Formula	System	Method	Remark	Result
amorphous In-Zn oxide (In:Zn = 1:3)	hydroxyl's O at interstitial H (charge -1; with two electrons trapped on metals)	HSE06 ΔSCF on r2SCAN geometries	a learned potential made the glass; most sites may ionize in a larger cell; most sites include a lasting rearrangement of the glass; most sites are probably less stable than at charge +1	1σ spread of the O 1s core-level binding-energy shift over 29 sites 0.45 eV
amorphous indium gallium oxide with an atomic In:Ga ratio of 2:1	hydroxyl's O at interstitial H (charge +1)	LAK ΔSCF on r2SCAN geometries	a learned potential made the glass; some sites include a lasting rearrangement of the glass	1σ spread of the O 1s core-level binding-energy shift over 33 sites 0.33 eV
underdense amorphous InGaZnO4 of density 5.24 g/cm³	O atom (of those within 4 Å) whose 1s level changes most at an O vacancy (charge +2)	HSE06 ΔSCF on r2SCAN geometries	not checked against measurements; a learned potential made the glass; some sites aren't minima in HSE06; most sites include a lasting rearrangement of the glass	1σ spread of the O 1s core-level binding-energy shift over 35 sites 0.57 eV